Calculated properties

1. interstitial H near the interface of SiO2 on relaxed Si0.5Ge0.5(001), depth 1.0 Å in amorphous SiO2 measured from interface 2, bonds to 1 Ge and 1 Si in the +1 charge state and to 1 Si in the -1 state: HISS (remark: one site in one model; a metastable level in HSE06; the same calculation in HSE06 missed its lab check) +1/0 CTL relative to the Si0.5Ge0.5 VBM 0.77 eV, 0/-1 CTL relative to the Si0.5Ge0.5 VBM 0.87 eV